Calculated properties

AgInOSe (I2₁2₁2₁, orthorhombic) by r2SCAN (remark: doubtful) -> D(E) averaged from about 0.4 eV below to about 0.4 eV above E_F 0.042 states/eV per atom
Hf₂CoAuSn₂ (R3m, rhombohedral) by MACE-MPA-0 (machine-learned potential) -> lowest ω_opt(Γ) (< 0 if imaginary) 74.51 cm⁻¹
Mg₂CdZn₃O₆ (Cm, monoclinic) by r²SCAN+D3(BJ)-ATM -> volume per atom 12.4 Å³/atom
Zr₂N (P4₂/mnm, tetragonal), Hf_Zr defect, 1 out of 16 by PBE -> D(E) averaged from about 0.4 eV below to about 0.4 eV above E_F 0.502 states/eV per atom